BaSi2 (space group P6/mmm), Ni substituting for Si, 1 in 24
functional: r²SCAN
remark: doubtful
energy of substitution: -1.3 eV

tetragonal Ti₂Pt (space group I4/mmm), Pt-site Co (Co_Pt), 1 out of 9
functional: r²SCAN
energy of substitution: 1.8 eV